Simulation summary

| crystal | symmetry | case | method | remark | result |
|---|---|---|---|---|---|
| BaMgSn2O6 | P4/mmm | - | LAK | doubtful: it includes the strain energy of another functional's geometry | ΔHf -2.15 eV per atom |
| bismuth selenide | - | isolated sheet | PET-MAD-S 1.6 (machine-learned potential) | - | mean in-plane stiffness (2D Young's modulus) 52.40 N/m |
| Sn2Rb2Cl3I3 | Pmmm, No. 47 | at 2 GPa | PBEsol | - | cell volume per atom 36.8 Å³/atom |
| AgCoZr4 | I422, No. 97 | - | EAM (force field) | - | arithmetic mean of the Voigt and Reuss shear moduli 14.56 GPa; VRH-averaged elastic modulus E 41.92 GPa; single-crystal elastic constant C11 124.7 GPa; single-crystal elastic constant C12 124.1 GPa; single-crystal elastic constant C13 95.01 GPa; single-crystal elastic constant C33 157.2 GPa |
| BeGeCTe | I212121 | +3% biaxial strain in the (010) plane, other dimensions held | PET-MAD-S 1.6 (machine-learned potential) | - | elastic strain energy 18.49 meV atom⁻¹; direction-averaged in-plane stress σip (positive for tension) 5.540 GPa |
| Al2NiCo | P4/mmm, No. 123 | - | PW91 | - | net magnetic moment μ 0.13 μB/atom |
| V2MgNa2O7 | P-421m, No. 113 | - | r2SCAN | - | maximum local spin moment 0.000 μ_B |
| Mn2CaAs2O10 | Fddd, No. 70 | - | PBE+U | - | cell volume per atom 12.4 Å³/atom |